Computed values

Compound	Symmetry	System	Theory	Remark	Result
GdYN2	P-6m2	-	GGA-PBEsol	-	lowest optical phonon at the zone centre (negative if imaginary) -86.89 cm⁻¹
MoSiC$_{2}$	P6$_{3}$mc, #186	+2% biaxial strain in the (0001) plane, other dimensions held	GGA-PBEsol	-	computed band gap 0.00 eV
In3Ga2P5	R3m	-4.5% biaxial strain in the (0001) plane	GGA-PBEsol	-	hole mass (harmonic mean over directions) 0.181 m_e; energy relative to the unstrained cell 48.22 meV/atom; mean in-plane stress, positive in tension -7.757 GPa
NbTa$_{2}$	P$\bar{3}$m1, #164	on the lattice of NbMo2	revPBE	-	computed band gap 0.00 eV
La$_{2}$CoTiO$_{6}$	Fm$\bar{3}$m, #225	-	HSE	-	net magnetic moment 0.10 μB/atom
Mo2SSeTe2	P3m1	-0.75% biaxial strain in the (0001) plane	SevenNet-0+D3(BJ) (machine-learned potential)	-	volume 21.3 Å³/atom
ZrV$_{2}$SSe$_{5}$	P3m1, #156	-	DFT-LDA	doubtful: it includes the strain energy of another functional's geometry	formation energy -0.93 eV/atom
lithium hexafluoromanganate(IV)	P4$_{2}$/mnm, #136	-	GGA-PBE	doubtful: it includes the strain energy of another functional's geometry	formation energy -2.64 eV/atom
HfZr$_{2}$N$_{3}$	P$\bar{3}$m1, #164	-	r²SCAN	-	lattice constant a 3.168 Å; lattice constant c 16.41 Å; density 9.387 g/cm³; mean distance to the nearest neighbour 2.277 Å; shortest distance from N to its first shell of neighbours 2.261 Å; longest distance from N to its first shell of neighbours 2.302 Å
Ca2Cr2O5	Pbam	-2% biaxial strain in the (001) plane	r²SCAN	not the ground state; doubtful	energy relative to the unstrained cell 6.436 meV/atom
ScCu$_{3}$In$_{2}$O$_{6}$	C2/m, #12	-	GGA-PBEsol	-	lattice constant a 11.63 Å; lattice constant b 3.274 Å; lattice constant c 9.497 Å; density 5.816 g/cm³; mean distance to the nearest neighbour 1.906 Å; β of the conventional cell 117.6 °
ErFeAu$_{4}$	Pmma, #51	-	GGA-PBE	-	lattice constant a 8.116 Å; lattice constant b 3.914 Å; lattice constant c 7.190 Å